| crystal | space group | system | method | remark | result |
|---|---|---|---|---|---|
| O/Ir(111) at θ = 1/4 ML, fcc hollow sites, (2×2) | - | band of the C-C stretch of CH bonded to two C and Ru (mixed with the bend of CH bonded to two C and Ru; the higher in wavenumber of 2 such; 2 modes per cell) at the reacting site after the step RuCp2 → Ru(C5H5)* + C5H5*, 1.0 nm² cell | r²SCAN+rVV10 | the product may have lower forms | d_avg of the bonds involved in the stretching mode 1.429 Å; longitudinal Cartesian force constant between the bonded atoms 27.7 eV/Å²; share of the assigned vibration in the band 80 % |
| scandium trialuminide | #221 | unsupported (110) film with a thickness of 1.3 nm, made, 9 atomic layers, both faces Al-terminated, with 4.2 Cl atoms/nm² adsorbed in an ordered layer on the top face | RPBE on rescaled r²SCAN geometries | not checked against measurements | chlorine adsorption energy ΔE_ads per adatom (referenced to ½ Cl2, negative if favorable, without zero-point correction) -2.33 eV |
| 4H-carborundum | #186 | C-site Cl, 4H polytype, charge +1, on the C site with 4 Si at 1.88 to 1.90 Å, atom: C with 4 Si at 1.82 to 1.91 Å, 3.1 Å from the defect | HSE06 ΔSCF on r²SCAN geometries | such values missed their lab check; the ground state's spin is unsure | C 1s binding energy shift with respect to the corresponding site in the pristine bulk 0.78 eV; C 1s binding energy minus its site-averaged value in the defect-free lattice 0.75 eV |
| gas-phase reaction SiH2I2 + (CH3)2NNH2 → SiHI2NHN(CH3)2 + H2 | - | - | ωB97M-V//ωB97X-D3(BJ) | - | heat of reaction ΔH at 298 K -63.2 kJ/mol; ΔG_r at 1 bar and 100 °C -43.2 kJ/mol; ΔG_r at 1 bar and 200 °C -37.5 kJ/mol; ΔG_r at 1 bar and 300 °C -32.1 kJ/mol; ΔG_r at 1 bar and 400 °C -26.8 kJ/mol |
| the reaction MoCl5* → MoCl4* + Cl* on Mo(321) precovered with 7.2 CO per nm² | - | 1.11 nm² cell | rev-vdW-DF2 | the layer rearranges into a higher form than its reference, and a lower one may exist | Mo–Cl distance in the transition state, breaking bond 3.15 Å; imaginary frequency of the transition state (magnitude, rigid slab) 69 cm-1; net Bader charge of the adsorbate at the transition state -1.56 e; E_ZPE(TS) − E_ZPE(IS) -0.02 eV |
| MgF2(110) | - | reaction Mg(CH3COO)2* → Mg vacancy + Mg(CH3COO)2(g) at a top Mg atom (originally bonded to 5 F), 1.58 nm² cell | RPBE//r²SCAN+rVV10 | not checked against measurements; a state may be metastable | ΔE_des of the etch product 2.72 eV |
| aqueous-phase H3PO4 attack cleaving the Hf–N linkage of the HfF3-NH2 cluster representing an oxidized hafnium nitride surface | - | 3 further explicit waters, etchant at 1 mol/L, a path on which the metal first binds the new group | B3LYP-D4/C-PCM | this method missed its lab check; the metal has fewer neighbors than in many solids, so may react far more easily than its film; the metal may hold too few waters; ωB97M-V's barriers on metals are below measured ones | free energy difference at 25 °C between the two points that fix the ωB97M-V barrier (upper minus lower) 58.8 kJ/mol |
| (CH3)2NNH2 adsorbed on Ru(0001) precovered with 1.9 chd per nm² | - | 1.59 nm² cell, chd: 1,3-cyclohexadiene | RPBE//rev-vdW-DF2 | the same calculation in rev-vdW-DF2 missed its lab check on clean surfaces; the clean surface's cell may differ in width | change in adsorption energy relative to the clean surface (positive = weaker binding) 0.66 eV |
| the aqueous cleavage of the Ge-O bond of Ge(GeH3)2(OH)-OGeH3 (a cluster model of germanium's native oxide) by H2O2 (keeping its O-O bond) | - | 3 further explicit waters, etchant at 1 mol/L, associative path | B3LYP-D4/C-PCM | this method missed its lab check | free energy difference at 25 °C between the two points that fix the ωB97M-V barrier (upper minus lower) 79.5 kJ/mol |
| amorphous In-Ga-Zn-O (In:Ga:Zn = 3:2:1) | - | O atom (of a hydroxyl; neighbours Ga at 1.95 Å (which has 4 O), In at 2.20 Å (5 O), In at 2.35 Å (6 O); H at 0.990 Å; 0.99 Å from the defect) at interstitial H (charge +1; as a hydroxyl; nearest metals Ga at 2.4 Å, In at 2.5 Å, In at 2.8 Å, In at 2.9 Å and In at 3.0 Å) | HSE06 ΔSCF on r²SCAN geometries | a learned potential made the glass; without the cell's charged background, about 0.2 eV higher per unit of positive charge | XPS chemical shift ΔE_b of the O 1s level relative to its mean in the defect-free film 2.09 eV |
| hydroxylated α-Al2O3(0001) (15.3 bridging OH/nm²) | - | band of the antisymmetric Mo-O stretch of O bonded to two Al and Mo (mixed with the skeletal bend at Al bonded to six O; 2 modes per cell) at the reacting site after the step O-H* + (O)2MoF4* → (O)3MoF3* + HF (earlier: MoF6 binds at O-H and loses F as HF, then the grafted group loses F as HF to another O-H), 1.4 nm² cell | rev-vdW-DF2 | not checked against measurements; the product may have lower forms; less sure, as it couples to atoms that were held | integrated IR absorption intensity per cell, polarised along the surface normal 5.0 km/mol |
| GaAs (F-43m) with Sn on 6.25% of the As sites (1.4×10²¹ cm⁻³) | - | periodic array of neutral dopants, at the undoped r2SCAN lattice, no spin-orbit coupling | HSE06 on r²SCAN geometries | this method missed its lab check | increase in the optical gap ΔE_g,opt 0.385 eV |
| amorphous In-Ga-Zn-O (In:Ga:Zn = 10:1:1) | - | Ga atom (neighbours O at 1.82, 1.85 and 1.91 Å; H at 1.63 Å; nearest metal In at 3.09 Å; 1.63 Å from the defect) at an O vacancy holding one H (charge +1; as H on metal; the missing O was bonded to 2 In and 1 Ga; nearest metals Ga at 2.0 Å, In at 2.3 Å, In at 2.7 Å, Zn at 3.7 Å and Ga at 3.8 Å) | HSE06 ΔSCF on r²SCAN geometries | not checked against measurements; a learned potential made the glass; without the cell's charged background, about 0.2 eV higher per unit of positive charge | XPS chemical shift ΔE_b of the Ga 2p level relative to its mean in the defect-free film 0.73 eV |
| amorphous In-Zn-O with In:Zn = 1:1 | - | O atom (bonded to 2 In and 1 Zn; 3.48 Å from the defect) at an O vacancy (charge 0; the missing O was bonded to 1 In and 3 Zn; nearest metals In at 1.5 Å, Zn at 1.9 Å, Zn at 2.2 Å, Zn at 2.9 Å and Zn at 3.3 Å) | HSE06 on r²SCAN geometries | such values missed their lab check; a learned potential made the glass | ¹⁷O quadrupole coupling constant (C_Q) 5.39 MHz |
| α-quartz SiO2(0001) with 9.7 F per nm² | - | etch step (*O)SiF3 + H(g) → *O• + SiHF3(g) (H• breaking the last Si-O back bond, from the Si side; once the site has reacted with 1 HF), 1.44 nm² cell | HSE06-D3(BJ)//r²SCAN+rVV10 | not checked against measurements | initial-state adsorption energy E_ad (negative for binding) -0.01 eV; overall reaction energy (isolated reactants to isolated products) 2.10 eV; energy change on forming the adsorbed products from the separated reactants 1.70 eV; energy required to desorb the volatile reaction product 0.40 eV |
| the gas-phase dissociative ionization e⁻ + LaCl2(OtBu) → LaCl(OtBu) + Cl⁺ + 2 e⁻ | - | - | ωB97M-V//ωB97X-D3(BJ) | not checked against measurements | thermochemical threshold at 0 K 18.38 eV |
| indium monophosphide | #216 | P primary knock-on atom (PKA), bonded to 4 In, 144-atom cell at 0 K, kicked along [-0.2 -1 -0.57], 29° from pointing at a bonded neighbour, on a line that passes 1.2 Å from the In atom 2.2 Å ahead, one trajectory after a recoil of 14.3 eV | PBEsol on r²SCAN geometries | not checked against measurements | excess energy of the relaxed damaged cell over the undamaged cell 4.60 eV |
| amorphous In-Ga oxide (In:Ga = 1:5) | - | O atom (bonded to 4 Ga; 2.51 Å from the defect) at an O vacancy with two H 4.2 and 7.2 Å away (charge +2; as one H on metal and a hydroxyl; the missing O was bonded to 3 Ga; the metals nearest to the vacant site are Ga at 1.9 Å, Ga at 2.2 Å, Ga at 2.3 Å, Ga at 3.0 Å and Ga at 3.0 Å) | r2SCAN meta-GGA | such values missed their lab check; a learned potential made the glass | ¹⁷O quadrupole coupling constant (C_Q) -2.69 MHz; electric field gradient asymmetry parameter 0.08 |
| individual In adatom on the (2×1) reconstruction of Ge(100) with all dimer atoms singly H-terminated | - | - | DFT (PBEsol) | the same calculation in r2SCAN+rVV10 missed its lab check on metal adatoms | adsorption energy relative to the free atom (negative = bound) -1.477 eV |
| AlN(10-10) surface passivated with one fluorine atom on every top-layer aluminum and one hydrogen atom on every top-layer nitrogen | - | etch step *AlF + *N + HF(g) + H2O(g) → *AlF-F + *N-H + H2O(g), where F is shared with Al (HF splitting its H-F bond over AlF and N, with H2O as the proton's relay), 0.93 nm² cell | RPBE//r²SCAN+rVV10 | not checked against measurements; a better way to the gas may need less | overall reaction barrier, taken as the greatest climb from any state to a later one on the energy profile including desorption 2.99 eV |
| Mg segregated at the fcc Rh Σ5 (310)[001] symmetric tilt GB | - | substituting for Rh, 4.38 solute atoms per nm² | PBEsol + Landauer transport | the same calculation in r2SCAN missed its lab check on pure metals' clean boundaries; the solute changed the boundary's structure; may not be converged | segregation-induced change in GB specific resistance 0.010 fΩ m²; specific resistance 0.553 fΩ m²; ⟨R⟩, average electron reflection probability 56.5 %; Landauer–Büttiker conductance per unit area 1.022 ×10¹⁵ S/m² |
| monoclinic gallium sesquioxide | - | complex formed by O-site Cl and Ga-site Be, in its lowest form at each charge | r2SCAN meta-GGA | not checked against measurements | Ω_rel at q = 0 1.2 Å³; biaxial strain coefficient of the formation energy, (001) plane, tensile strain positive, charge state q = 0 72 meV/%; strain derivative of the defect formation energy under uniaxial tension along [100], charge state 0 31 meV/% |
| amorphous In-Ga-Zn oxide (In:Ga:Zn = 1:3:6) | - | O atom (neighbours Ga at 1.78 Å (which has 4 O), Zn at 1.96 Å (3 O), In at 2.12 Å (5 O); 2.52 Å from the defect) at an O vacancy with one H 2.4 Å away (charge -1; as H on metal; the missing O was bonded to 2 In, 1 Ga and 1 Zn; the metals nearest to the vacant site are In at 1.7 Å, Ga at 1.9 Å, Zn at 2.3 Å, In at 2.6 Å and Zn at 3.4 Å) | r²SCAN ΔSCF | not checked against measurements; a learned potential made the glass; it may ionize in a larger cell; metals trap two of the electrons, and in HSE06 such forms are almost never as stable as charge +1; without the cell's charged background, about 0.2 eV higher per unit of positive charge | XPS chemical shift ΔE_b of the O 1s level relative to its mean in the defect-free film -0.28 eV |
| H/Si(100) at a coverage of 1.7 nm⁻² (substrate initially bare with p(2×2) buckled dimers) | - | recoil ejection of SiH from the surface, kick along the outward normal to the group SiH as a whole, which has 3 Si-Si bonds to the surface and whose Si lies 1.38 Å below the highest atom, 1.18 nm² cell at 0 K | r2SCAN meta-GGA | Bader's method divides the host's own bonds unreliably | net atomic charge from Bader analysis of the Si atom about to be kicked 0.74 e; mean Bader charge on the bonded Si neighbors before the kick 0.17 e |
| MgZn7Se8 (magnesium zinc selenide) | #216 | Zn-site Ni, an ordered alloy, on the 24g site with 4 Se neighbours at a mean 2.46 Å | r²SCAN with HSE06 band edges | such peaks were too low in GaN; this method missed its lab check on levels | peak photon energy emitted if hole capture by the -1 charge state is radiative 1.72 eV |
| adsorbate-free Co(0001) surface | - | ordered monolayer of the thiol C12H10S (R-SH → RS* + ½ H2, R = biphenyl-4-yl), 4.76 molecules per nm², 2 per cell | optB88-vdW on rev-vdW-DF2 geometries | not checked against measurements | grafting energy per molecule from the vapour onto the ungrafted surface (favourable when negative) -2.51 eV |
| 2H polytype of MoTe2 (P63/mmc) with oxygen replacing 6.25% of the tellurium (1.6×10²¹ dopant atoms per cm³) | - | bulk layered crystal, periodic array of neutral dopants, at the undoped r2SCAN+rVV10 lattice, no spin-orbit coupling | LAK on r²SCAN+rVV10 geometries | not checked against measurements | calculated mean energy of the in-gap dopant band (VBM = 0) 0.59 eV; calculated onset of the in-gap impurity band (VBM set to zero) 0.29 eV; calculated upper edge of the dopant-induced band in the gap with respect to the valence-band maximum 0.76 eV; occupied fraction of the impurity-derived gap states 0.0 %; degree of localisation on O of the impurity band in the gap 0.0 %; contribution of the atoms neighboring O to the in-gap impurity band 77 % |
| tetragonal (P42/nmc) Hf0.75Zr0.25O2 with Sr on 6.25% of the cation sites and compensating vacancies on 3.12% of the O sites | - | stress-free, one quasi-random Hf23Zr7Sr2O62 cell | DFT (PBEsol) | the same calculation in r2SCAN+rVV10 missed its lab check; the tetragonal cell is distorted, and is tetragonal only on average | ΔE vs. Pca2_1 -17.7 meV per formula unit |
| regular As-As bond with added H near the interface of Al2O3 on As-terminated GaAs(001) | - | 1.0 Å into the GaAs from interface 1, the upper As-terminated (001) face of GaAs against Al2O3 | HSE06 hybrid DFT | one site in one model; includes a wider rearrangement of the stack; not checked against measurements | hydrogen binding energy referenced to the free atom (Fermi energy at the GaAs valence-band maximum, positive if favourable) 1.85 eV |
| HfO2 (monoclinic, (001) orientation) on SiO2 (amorphous) | - | O atom (bonded to 1 O at 1.44 Å and 2 Hf at 2.05 to 2.65 Å; 3.1 Å from the defect's centre; 0.3 Å into the monoclinic HfO2 from the interface) at Y on Hf's site (charge +1; 1.0 Å into the monoclinic HfO2 from the interface) in a stack | r²SCAN ΔSCF on HSE06 geometries | atoms' shifts narrowly missed their lab check; one small model of the interface; a final state kept from drawing electrons into an empty level | O 1s XPS peak shift on the binding-energy scale, measured from the mean position inside the defect-free monoclinic-phase HfO2 2.72 eV |
| monoclinic (P21/c) ZrO2 with Y on 12.5% and Si on 6.25% of cation sites and compensating vacancies on 3.12% of O sites | - | stress-free, one quasi-random Zr26Y4Si2O62 cell | HSE06 hybrid DFT | not checked against measurements; the monoclinic phase is strongly distorted | minimum pseudocubic lattice parameter 5.184 Å; second-longest pseudocubic lattice parameter 5.207 Å; longest cell edge in the pseudocubic setting 5.384 Å |
| the reaction SiFI* → SiI* + F* on Si/Ti-terminated Ti5Si3(0001) | - | - | rev-vdW-DF2 | the program warned about an electronic state; the barrier may be too low, as DFT didn't follow the whole path | F–Si distance in the transition state, breaking bond 2.41 Å; imaginary frequency of the transition state (magnitude, rigid slab) 133 cm-1; net Bader charge of the adsorbate at the transition state -1.11 e; E_ZPE(TS) − E_ZPE(IS) -0.02 eV |